DFT results

Formula  Space group  Theory  Bulk modulus [GPa]
Ca2SeH2  I4/mmm, no. 139  hybrid DFT (HSE06)  51